First-principles data

## pristine copper (111) substrate, surface Cu atom (bonded to 9 Cu, and to Br of the adsorbate; level with the adsorbate-free surface's top heavy atom; one of 3 alike) beside adsorbed atomic Br, adsorption density 1.14 nm⁻²
r2SCAN+rVV10 results
min. Cu-Cu bond distance: 2.47 Å
longest Cu–Cu bond length: 2.60 Å
Cu(surface)-Br(adsorbate) bond distance: 2.50 Å